{"compound": "HfTi2Pt4Sb4", "space_group": "I-42m, no. 121", "system": "point defect Nb_Ti, 1 in 8", "method": "HSE06", "remark": "doubtful", "calculated maximum gap around the Fermi energy [eV]": 0.773, "net spin magnetic moment per cell [Bohr magnetons]": 1}
{"compound": "NaBaIrH6", "space_group": "F-43m", "system": "neutral Na-on-Ir antisite, 72-atom cell", "method": "HSE06+SOC", "remark": "doubtful: the run may have ended in a false, metastable or unconverged electronic or spin state", "calculated maximum gap around the Fermi energy [eV]": 2.151, "calculated energy of the lowest unoccupied state relative to the highest occupied state [eV]": 1.352, "maximum site-projected spin moment [Bohr magnetons]": 0.157}